First-principles data

clean Mo(110), surface Mo atom (bonded to 10 Mo, and to O of the adsorbate; 0.1 Å above the adsorbate-free surface's top heavy atom; one of 2 alike) beside the adsorbed product of the step MoO2Cl* → MoO2* + Cl* (earlier: MoO2Cl2 dissociates at its bond to Cl), θ = 0.89 nm⁻² by PBEsol ΔSCF on r2SCAN+rVV10 geometries (remark: its lab check passed, but had no case like this; the product may have lower forms) -> binding energy of the Mo 3d5/2 photoemission line (zero at the Fermi level, calibrated using one measured line) 227.91 eV, Mo 3d5/2 core-level shift with respect to the substrate line 0.01 eV